Computed values

r²SCAN+rVV10 predicts that a full inhibitor layer of (dimethylamino)trimethylsilane (bound by SiMe3(NMe2) + H* → SiC3H9* + C2H7N) on dimerized Ge(100)-(2×1) surface saturated with one H atom per dimer atom (1.28 nm² cell, 3.1 molecules per nm²) (remark: the full layer is unfavourable at 200 °C and 100 Pa; this layer may not form) has a mean surface-adsorbate Si-Ge bond length of 2.40 Å, a mean Bader charge of the largest adsorbed fragment of a molecule of 0.26 e and a Δμz of the cell relative to the uninhibited surface, with z along the outward normal and positive meaning positive end outward of 0.63 e Å.